r2SCAN+rVV10 gives C4H8Cl4O2Re (space group C2/c) an average partial charge on rhenium by Bader partitioning of 2.38 e, an average partial charge on hydrogen by Bader partitioning of 0.05 e, an average partial charge on carbon by Bader partitioning of 0.20 e, an average partial charge on oxygen by Bader partitioning of -0.89 e and an average partial charge on chlorine by Bader partitioning of -0.45 e. r2SCAN+rVV10 predicts that sodium terbium plutonium telluride (Na2TbPuTe4) (space group P2/m) has a DOS effective mass m_d* of the conduction band of 12 m_e, an effective conduction band density of states (300 K) of 9.9e+20 cm^-3, an energy difference from the first conduction band to the next with the same spin of 0.01 eV, an effective mass (holes) of 0.58 m_e, a DOS effective mass m*_DOS (holes) of 0.71 m_e and a VB effective density of states at room temperature of 1.5e+19 cm^-3. r2SCAN meta-GGA gives tantalum iron boride (Ta4FeB) (space group P4/mcc) an E_form of -0.3 eV/atom. r2SCAN meta-GGA predicts that Ni4BP (space group P4/mmm) has a Bader volume averaged over Ni sites of 10.5 Å3, a Bader volume averaged over B sites of 8.1 Å3 and a Bader volume averaged over P sites of 12.8 Å3.